DFT results

## ScIn2GaN4 (P3m1), +1.2% biaxial strain in the (0001) plane
WC results
directional harmonic mean hole mass ⟨1/mh*⟩⁻¹: 0.695 mₑ

## Sn3GeO8 (P2), -1% uniaxial strain along [010]
DFT (PBEsol) results
remark: doubtful
directional harmonic mean hole mass ⟨1/mh*⟩⁻¹: 2.233 mₑ

## orthorhombic ordered W0.5Mo0.5O3 (Pmc21, orthorhombic), +1% biaxial strain parallel to (001)
rev-vdW-DF2 results
directional harmonic mean hole mass ⟨1/mh*⟩⁻¹: 1.799 mₑ
energy relative to the unstrained structure: 2.181 meV atom⁻¹
mean in-plane stress σ∥ (positive = tensile): 2.825 GPa

## orthorhombic Cs2Nb2I3Br3 (Amm2, orthorhombic)
DFT (PBEsol) results
remark: doubtful
directional harmonic mean hole mass ⟨1/mh*⟩⁻¹: 1.193 mₑ

## wurtzite GaP (P63mc), +0.5% uniaxial strain along [1-100]
PW91 results
directional harmonic mean hole mass ⟨1/mh*⟩⁻¹: 0.278 mₑ
experiment: unstrained GaP (F-43m): hole mass 0.5 m_e (298 K)

## tetragonal LuVS4 (I41/amd, tetragonal), ε_[110] = -1%, uniaxial
r2SCAN meta-GGA results
directional harmonic mean hole mass ⟨1/mh*⟩⁻¹: 1.135 mₑ
energy relative to the unstrained structure: 0.267 meV atom⁻¹
uniaxial tensile stress (negative in compression): -0.305 GPa

## 1T-VCl2 (P-3m1)
LDA (VWN) results
remark: not the ground state; doubtful
directional harmonic mean hole mass ⟨1/mh*⟩⁻¹: 5.432 mₑ

## monoclinic InTaS2Se2 (Pm, monoclinic)
r2SCAN+rVV10 results
remark: doubtful: the gap is so narrow that the bands may be inverted
directional harmonic mean hole mass ⟨1/mh*⟩⁻¹: 0.383 mₑ